Simulation summary

* amorphous SiO2 with 4.1 OH/nm², reaction O-[C3H9Si]* + Ru(acac)3 → O-Ru(acac)2* + [C3H9Si]acac (Ru(acac)3 = tris(acetylacetonato)ruthenium) at a full inhibitor layer of (dimethylamino)trimethylsilane (bound by SiMe3(NMe2) + H* → SiC3H9* + C2H7N; 2.8 per nm²), 1.45 nm² of surface per supercell: r2SCAN+rVV10 (remark: not checked against measurements; from a constrained structure, not a true saddle; one patch of a glass that a learned potential made; the slab has a lower form) transition-state energy (relative to the separated reactants) 3.22 eV
* clean Ru(0001), reaction TiI4 → TiI3* + I*, 1.01 nm² of surface per supercell: rev-vdW-DF2//r2SCAN+rVV10 (remark: r2SCAN+rVV10 missed its lab check on barriers; a lower path may exist) transition-state energy (relative to the separated reactants) -5.52 eV
* β-phase Si3N4(0001) covered by 6.0 OH and 6.0 NH per nm², reaction O-H* + Ru(EtCp)2 → O-Ru(EtCp)* + EtCpH (Ru(EtCp)2 = bis(ethylcyclopentadienyl)ruthenium) at a full inhibitor layer of (dimethylamino)trimethylsilane (bound by SiMe3(NMe2) + H* → SiC3H9* + C2H7N; 2.0 per nm²), 1.50 nm² of surface per supercell: rev-vdW-DF2//r2SCAN+rVV10 (remark: not checked against measurements; an unconfirmed saddle; the slab has a lower form) transition-state energy (relative to the separated reactants) 2.89 eV, activation barrier (from the adsorbed state) 3.45 eV, shift of the transition-state energy by the inhibitor (inhibited less uninhibited surface, each at its best site) 2.04 eV
* amorphous Al2O3 with 7.2 OH/nm², reaction O-H* + AlMe2(OiPr) → O-AlMe(OiPr)* + CH4 (AlMe2(OiPr) = isopropoxodimethylaluminium) at a full inhibitor layer of acetic acid (bound by AcOH + OH* → C2H3O2* + H2O; 5.4 per nm²), less one molecule per cell,, 1.11 nm² of surface per supercell: r2SCAN+rVV10 (remark: not checked against measurements; one patch of a glass that a learned potential made; the reference layer relaxed to a lower form; the slab has a lower form) transition-state energy (relative to the separated reactants) -0.14 eV, activation barrier (from the adsorbed state) 1.56 eV, shift of the transition-state energy by the inhibitor (inhibited less uninhibited surface, each at its best site) 1.76 eV, reaction energy (from the separated reactants to the adsorbed products) -0.80 eV, reaction energy (from the separated reactants to the separated products) -1.04 eV